DFT results

Sn₃ZnLa₄ in Pmm2 | r2SCAN meta-GGA | principal component of the electric field gradient at the zinc site -2.66 ×10²¹ V/m² | ηQ(Zn) 0.75 | magnitude of CQ(Zn) 7.85 MHz | highest-frequency Zn NQR line 2.16 MHz